DFT (PBE) predicts that YSc2AlN4 (C2/m) (+2% biaxial strain in the (100) plane, other dimensions held) has a mean nearest-neighbour (NN) spacing of 2.222 angstrom, a minimum first-shell coordination distance d_min of Y of 2.362 angstrom and a largest Y–ligand distance in the first coordination shell of 2.384 angstrom. DFT (PBE) predicts that Al₅Ga₂BN₈ (P3m1) (at the lattice parameters of In₂Al₅BN₈) has a mean nearest-neighbour (NN) spacing of 1.900 angstrom and an average nearest-neighbor distance at the 4-coordinate Ga site of 1.999 angstrom. DFT (PBEsol) gives In₃NPAs (Imm2) (strained +6.75% in shear between [010] and [001]) a mean nearest-neighbour (NN) spacing of 2.392 angstrom, a minimum first-shell coordination distance d_min of As of 2.561 angstrom and a largest As–ligand distance in the first coordination shell of 2.608 angstrom. DFT (PBE) predicts that AlInO₃ (Cm) ((010) biaxial strain, ε∥ = +2%, ε⊥ = 0) has a mean nearest-neighbour (NN) spacing of 1.928 angstrom, a minimum first-shell coordination distance d_min of O of 1.829 angstrom and a largest O–ligand distance in the first coordination shell of 2.143 angstrom.